Computed values

r2SCAN+rVV10 run on orthorhombic magnesium mercury selenide (Mg3Hg2Se5) (space group Imm2) finished: shear modulus = 15 GPa, elastic modulus = 41 GPa
r2SCAN run on hexagonal gallium tin carbide (Ga4SnC4) (space group P6_3mc) finished: shear modulus = 101 GPa, elastic modulus = 245 GPa
r2SCAN run on hexagonal vanadium diboride finished: shear modulus = 257 GPa, elastic modulus = 597 GPa; vs expt.: Young's modulus = 510 GPa
LDA run on rhombohedral titanium silicide (Ti5Si) (space group R32) finished: shear modulus = 53 GPa, elastic modulus = 142 GPa
r2SCAN run on triclinic thulium titanium tantalum carbide (Tm7TiTa8C16) (space group P-1) finished: shear modulus = 183 GPa, elastic modulus = 435 GPa
r2SCAN+rVV10 run on orthorhombic SrAg2 intermetallic (space group Imma) finished: shear modulus = 20 GPa, elastic modulus = 53 GPa
r2SCAN run on tetragonal tristrontium silicate (Sr3SiO5) (space group P4/ncc) finished: shear modulus = 51 GPa, elastic modulus = 121 GPa
PBEsol run on L21 YPd2Sn finished: shear modulus = 23 GPa, elastic modulus = 66 GPa